Calculated properties

compound, symmetry, system, method, result
NaInSe2, I-42d, on the lattice of NaGaSe2, DFT (PBEsol), average nearest-neighbor distance 2.584 Å; ⟨d⟩ from the In site to its 4 NNs 2.534 Å
Zn2STe, "R3m, #160", shear strain of +1.8% between the [0001] and [1-100] directions, HSE06 hybrid DFT, average nearest-neighbor distance 2.447 Å; d_min(S–first shell) 2.338 Å; largest S–ligand distance in the first coordination shell 2.461 Å